orthorhombic Al2As4BeCs2Li2 in Ibam / r2SCAN+rVV10 / density: 4.23 g/cc / E_hull (compound itself excluded from the hull): 183 meV per atom / E_coh: 3.11 eV per atom
cubic Ca4MgNi in F-43m / DFT (r2SCAN) / density: 2.19 g/cc / E_coh: 2.49 eV per atom / DOS(EF): 0.761 per eV per atom
InTa2WSe6 in P-6 / DFT (r2SCAN) / density: 7.46 g/cc / E_hull (compound itself excluded from the hull): 30 meV per atom / E_coh: 4.90 eV per atom / DOS(EF): 0.33 per eV per atom
chalcopyrite CdSiAs2 in I-42d / DFT (r2SCAN) / density: 5.03 g/cc / E_hull (compound itself excluded from the hull): -48 meV per atom / E_coh: 3.07 eV per atom; vs experiment: density 5.12 g/cm³ (chalcopyrite, X-ray density, X-ray diffraction)
tetragonal AsCo5 in P4/mmm / DFT (r2SCAN) / density: 7.90 g/cc / E_hull (compound itself excluded from the hull): 145 meV per atom / E_coh: 4.34 eV per atom / DOS(EF): 0.83 per eV per atom
Tl2MgO4 in P4122 / DFT (r2SCAN) / density: 8.64 g/cc / E_hull (compound itself excluded from the hull): 19 meV per atom / E_coh: 3.85 eV per atom
monoclinic Fe2Mg7O9 in C2 / r2SCAN+U / density: 4.12 g/cc / E_hull (compound itself excluded from the hull): 9 meV per atom
trigonal CuIn3Ni in P3m1 / r2SCAN+rVV10 / density: 8.62 g/cc / E_hull (compound itself excluded from the hull): 17 meV per atom / E_coh: 3.53 eV per atom / DOS(EF): 0.20 per eV per atom